Calculated properties

Q: What does r²SCAN give for Lu₂Pd₂Sn (P4/mbm, #127)?
A: The magnetic moment is 0.0 μB/atom.

Q: What does r2SCAN+rVV10 give for Cu₁₅Ge₈Mg₈MoTe₃₂ (I4̄, #82)?
A: The volume is 28 Å³/atom.

Q: What does r2SCAN+U give for Sc2V2O7 (C2/m)?
A: The calculated band gap is 0.7 eV.

Q: What does r2SCAN+rVV10 give for ordered Mg₀.₅Zn₀.₅O (010) (Pmc2₁, #26)?
A: The semilocal electron affinity is 4.07 eV and the semilocal ionisation energy is 6.69 eV.

Task: estimate the r²SCAN result for ZrRuSi (P-62m).
Answer: density 7.69 g/cm³, energy above competing phases 8 meV/atom, cohesive energy 6.54 eV/atom and states at Fermi level 0.43 per eV per atom

Q: What does r²SCAN give for Au₃Pd (110) (I4/mmm, #139)?
A: The surface energy is 1.2 J/m2.

Task: estimate the HSE06 result for thorium(II) chloride (P6₃/mmc, #194).
Answer: calculated least direct gap 1.40 eV

Task: estimate the r2SCAN+U result for CoGa₇Mo₈O₃₂ (Fmm2, #42).
Answer: density 6.00 g/cm³ and energy above competing phases 37 meV/atom

Task: estimate the spin-polarised G₀W₀@HSE06 (with r2SCAN+U's spin-orbit coupling added) result for LiNiSnO4 (Imma) (start: HSE06).
Answer: band gap by G0W0 from HSE06 with spin-orbit coupling 2.58 eV, splitting of the conduction edge between the spins by G0W0 from HSE06 with spin-orbit coupling 0.84 eV and margin from the conduction edge up to the lowest empty d level by G0W0 from HSE06 with spin-orbit coupling 0.00 eV

Task: estimate the r²SCAN result for Ge₂NiY (131) (Cmcm, #63) (remark: on (131), next to Ni).
Answer: barrier to splitting adsorbed H2 in r2SCAN 0.26 eV and transition-state energy for splitting H2 in r2SCAN -0.14 eV

Task: estimate the r²SCAN result for Cu₂NaO₂ (Pnma, #62).
Answer: bulk modulus 74 GPa

Q: What does r2SCAN+rVV10 give for the (100) surface of Mg2CdSe3 (Cmc21)?
A: The surface energy is 0.5 J/m2.